With TM, we obtain for a (100) film of NbIr₂Cu (~8 Å slab cut parallel to {110} of the tetragonal parent structure, with Pd occupying the outermost Cu sites) (remark: doubtful) a density of states within about 0.2 eV of the Fermi level of 0.726 states/eV per atom.
With PBEsol+D3(BJ), we obtain for a (1 0 0)-oriented SrAg₂GaGe surface (#107) (4.5 Å thick) a density of states within about 0.2 eV of the Fermi level of 0.489 states/eV per atom.
With GGA-PBEsol, we obtain for TiPdIn (#194) a density of states within about 0.2 eV of the Fermi level of 0.753 states/eV per atom.
Calculations on the (100) surface of NbSn2 (I4/mmm) (9.1 Å film) with vdW-DF2 yield a density of states within about 0.2 eV of the Fermi level of 0.850 states/eV per atom.
With BEEF-vdW, we obtain for a (110) film of Ca2Pd2In3 (about 8 Å thick (on the ordered crystal's own axes), with Li for the outermost Ca) a density of states within about 0.2 eV of the Fermi level of 0.516 states/eV per atom.
With HSE, we obtain for a (0 0 1)-oriented LaCo₄B₄ surface (#86) (7.5 Å thick) a density of states within about 0.2 eV of the Fermi level of 0.309 states/eV per atom.
Calculations on a (1 0 0)-oriented RhPt₃ surface (#139) (9.7 Å thick) with OFR2 yield a density of states within about 0.2 eV of the Fermi level of 1.848 states/eV per atom.
With GGA-PBEsol, we obtain for a (112̄0)-oriented Ta₂W₃ surface (#166) (9.0 Å thick) a density of states within about 0.2 eV of the Fermi level of 0.711 states/eV per atom.
Calculations on a sheet of AgBrCl (Cm) (1 layer) with optB86b-vdW yield a density of states within about 0.2 eV of the Fermi level of 0.986 states/eV per atom.
Calculations on CaCoNi₂Ga₄ (#166) with HSE yield a density of states within about 0.2 eV of the Fermi level of 0.388 states/eV per atom.
With HSE, we obtain for a (101̄0)-oriented Hf₆ZnSn₂ surface (#189) (19.8 Å thick) a density of states within about 0.2 eV of the Fermi level of 0.643 states/eV per atom.
Calculations on the (100) surface of LaNiSiN (P4/nmm) (9.5 Å film) with GGA-PBEsol yield a density of states within about 0.2 eV of the Fermi level of 0.526 states/eV per atom.
Calculations on a (1 1 0)-oriented B2 VRu surface (#221) (12.6 Å thick) with HSE yield a density of states within about 0.2 eV of the Fermi level of 0.929 states/eV per atom.
With r2SCAN+SOC, we obtain for Pd2AuBi (Fm-3m) a density of states within about 0.2 eV of the Fermi level of 0.352 states/eV per atom and a mean Fermi velocity of 8.086 10⁵ m/s.
With TM, we obtain for NiAg₂Cu₄ (#107) a density of states within about 0.2 eV of the Fermi level of 0.370 states/eV per atom.
With MGGAC, we obtain for a (0001)-oriented dihafnium selenide surface (#194) (12.2 Å thick) a density of states within about 0.2 eV of the Fermi level of 1.266 states/eV per atom.
With HSEsol+SOC, we obtain for HfZrMoZn (#216) a density of states within about 0.2 eV of the Fermi level of 0.685 states/eV per atom and a mean Fermi velocity of 4.223 10⁵ m/s.
Calculations on W (Pm-3n) with HSE03 (remark: doubtful) yield a density of states within about 0.2 eV of the Fermi level of 0.257 states/eV per atom.
With optPBE-vdW, we obtain for a (1 1 0)-oriented Ta₂Ni₃ surface (#129) (8.9 Å thick) a density of states within about 0.2 eV of the Fermi level of 0.636 states/eV per atom.
With DFT-LDA, we obtain for a (001) film of ScTiSi (approximately 7 Å thick, indexed in the ordered unit cell, with Y on the outermost Sc sites) a density of states within about 0.2 eV of the Fermi level of 0.767 states/eV per atom.
Calculations on a sheet of Co₂AsTe₂ (#194) (1L) with r2SCAN+D3(BJ) yield a density of states within about 0.2 eV of the Fermi level of 0.445 states/eV per atom.
Calculations on a (112̄0)-oriented scandium monoselenide surface (#187) (5.4 Å thick) with rMS-RPBEl yield a density of states within about 0.2 eV of the Fermi level of 0.715 states/eV per atom.
Calculations on a (112̄0)-oriented BaLa₂Pt surface (#166) (10.6 Å thick) with r²SCAN yield a density of states within about 0.2 eV of the Fermi level of 1.505 states/eV per atom.
Calculations on Sc₂RuCo (#225) with WC yield a density of states within about 0.2 eV of the Fermi level of 0.626 states/eV per atom and a mean Fermi velocity of 5.251 10⁵ m/s.